Zn₂V₃MnO₈ (R-3m) was studied in PBEsol, where its cell length a equals 5.822 Å, its cell length c equals 14.88 Å, its mass density equals 5.322 g/cm³, its mean NN distance equals 1.970 Å, its min. V–1NN distance equals 1.997 Å and its first-shell V bond distance (max.) equals 2.011 Å. Within r²SCAN, hexagonal dilithium peroxide (P6₃/mmc) (-1.5% (10-10) biaxial strain) is found to have an elastic strain energy of 2.871 meV/atom and an average in-plane normal stress (+ tensile, − compressive) of -3.170 GPa. Within r²SCAN, cubic antiperovskite Ba₃SnO (+3% (001) biaxial strain) is found to have an elastic strain energy of 13.41 meV/atom and an average in-plane normal stress (+ tensile, − compressive) of 2.121 GPa. Within LAK, MnP-type ruthenium monophosphide is found to have a computed band-gap energy of 0.00 eV. Within HSE06, HgBe₇S₅Se₃ (P3m1) is found to have a computed band-gap energy of 2.07 eV. Within r2SCAN+D3(BJ), TaSeS (R3m) (R3m order with 40% unlike pairs) is found to have an average volume per atom of 20.7 Å³/atom. Within B3PW91, CaInAlSe4 (I-4) (+2% biaxial strain in the (100) plane, other dimensions held) is found to have a computed band-gap energy of 3.48 eV. Within PBEsol, Sc₄Ni (I4/m) is found to have an E_form of -0.18 eV per atom. Within PET-MAD-S 1.6 (machine-learned potential), AuGaTe₂ (I4/mcm) (remark: doubtful: it relaxed to a cell whose proportions differ from the given one's by over 8%) is found to have an E_form of 0.05 eV per atom. Cu₂CdSnSeTe₃ (Aem2) was studied in MACE-MPA-0 (machine-learned potential), where its E_form equals -0.27 eV per atom. Ga2SeS (P-6m2) was studied in r2SCAN+D3(BJ), where its computed direct gap Eg,dir equals 1.666 eV. MnWC₂ (P6₃/mmc) was studied in LDA, where its min. optical phonon freq. at Γ (imag. as negative) equals 123.6 cm^-1. Hf₂NbSi₂Ge (Cmmm) (at the lattice parameters of Hf₂VSi₂Ge) was studied in HLE17 (remark: doubtful), where its near-Fermi-level density of states (DOS, window half-width ≈ 0.2 eV) equals 0.487 states/eV per atom. PtAu₂AgIn₂ (R3m) (at a pressure of 6 GPa) was studied in r²SCAN, where its cell length a equals 4.070 Å, its cell length c equals 25.26 Å, its mass density equals 12.73 g/cm³, its mean NN distance equals 2.706 Å, its min. Au–1NN distance equals 2.683 Å and its first-shell Au bond distance (max.) equals 2.892 Å. Within r²SCAN, NbV₂As (Cmcm) (at the lattice parameters of NbV₂P) is found to have a near-Fermi-level density of states (DOS, window half-width ≈ 0.2 eV) of 0.578 states/eV per atom. Within DD-r2SCANH, elpasolite Cs₂KCrF₆ is found to have a maximum atom-resolved spin moment of 2.898 Bohr magnetons.